Simulation summary

[r²SCAN+rVV10] single Ag atom adsorbed at an A-type, square-microfaceted step of Rh(111) (remark: this method missed its lab check on barriers; the slab's magnetism may be an artefact): terrace migration energy for hopping, upper terrace = 0.088 eV, diffusion barrier for hopping along the lower step edge = 0.294 eV, E_a for step descent by hopping (initial state at the upper step edge) = 0.400 eV, Ehrlich-Schwoebel (ES) barrier, hopping mechanism, as descent saddle minus terrace saddle = 0.364 eV
[PBEsol] single Cu atom adsorbed at an A-type, square-microfaceted step of Pd(111) (remark: the same calculation in r2SCAN+rVV10 missed its lab check on barriers): terrace migration energy for hopping, upper terrace = 0.126 eV, diffusion barrier for hopping along the lower step edge = 0.497 eV, E_a for step descent by hopping (initial state at the upper step edge) = 0.523 eV, Ehrlich-Schwoebel (ES) barrier, hopping mechanism, as descent saddle minus terrace saddle = 0.402 eV, activation energy for step descent via the exchange mechanism, starting at the upper edge = 0.491 eV, additional step-edge barrier for exchange descent, taken as descent saddle energy minus terrace saddle energy = 0.370 eV
[r²SCAN+rVV10] single Rh atom adsorbed at an A-type, square-microfaceted step of Os(0001) (remark: this method missed its lab check on barriers): terrace migration energy for hopping, upper terrace = 0.590 eV, diffusion barrier for hopping along the lower step edge = 1.161 eV, E_a for step descent by hopping (initial state at the upper step edge) = 0.742 eV, Ehrlich-Schwoebel (ES) barrier, hopping mechanism, as descent saddle minus terrace saddle = -0.059 eV, activation energy for step descent via the exchange mechanism, starting at the upper edge = 1.244 eV, additional step-edge barrier for exchange descent, taken as descent saddle energy minus terrace saddle energy = 0.442 eV